First-principles data

Within r2SCAN, Au1 Ni1 Pd1 Zn1 in F-43m, no. 216 is found to have an atomic volume of 14.0 Å^3/atom. AuP2 in Cmmm was studied in r2SCAN, where its C11 equals 180 GPa, its C12 equals 37.3 GPa, its C13 equals 15.8 GPa, its C22 equals 194 GPa, its C23 equals 94.1 GPa and its C33 equals 206 GPa.